Simulation summary

According to r2SCAN+rVV10, InTeS2 in R-3m has an average net Bader charge per In atom of 1.42 e, an average net Bader charge per Te atom of 0.37 e and an average net Bader charge per S atom of -0.90 e.

At the r2SCAN+rVV10 level, Ba5Bi3O in I4/mcm shows an average net Bader charge per Ba atom of 1.28 e, an average net Bader charge per Bi atom of -1.66 e and an average net Bader charge per O atom of -1.45 e.

According to r2SCAN+rVV10, As2BaEuMg in Cmc2_1 has an average net Bader charge per Ba atom of 1.32 e, an average net Bader charge per Eu atom of 1.28 e, an average net Bader charge per Mg atom of 1.54 e and an average net Bader charge per As atom of -2.07 e.

At the r2SCAN+rVV10 level, BrF2Rb3 in Immm shows an average net Bader charge per Rb atom of 0.87 e, an average net Bader charge per Br atom of -0.83 e and an average net Bader charge per F atom of -0.88 e.

According to DFT (r2SCAN), AuCuPt in Cmcm has an average net Bader charge per Pt atom of -0.24 e, an average net Bader charge per Cu atom of 0.43 e and an average net Bader charge per Au atom of -0.20 e.

At the DFT (r2SCAN) level, CoPTe in Pmn2_1 shows an average net Bader charge per Co atom of 0.20 e, an average net Bader charge per P atom of -0.30 e and an average net Bader charge per Te atom of 0.10 e.

At the DFT (r2SCAN) level, Hf3NbAl2 in P-3m1 shows an average net Bader charge per Hf atom of 0.76 e, an average net Bader charge per Nb atom of -0.32 e and an average net Bader charge per Al atom of -0.98 e.

According to DFT (r2SCAN), Mg4Rh5In in P4/mmm has an average net Bader charge per Mg atom of 1.59 e, an average net Bader charge per Rh atom of -1.40 e and an average net Bader charge per In atom of 0.65 e.